Computed values

We ran r2SCAN meta-GGA on triclinic Be7 Sb16 Sn8 V1 in #1 and found that its shear modulus is 29 GPa and its Young's modulus is 72 GPa.
We ran r2SCAN meta-GGA on TcPt2 in Immm and found that its shear modulus is 147 GPa and its Young's modulus is 377 GPa.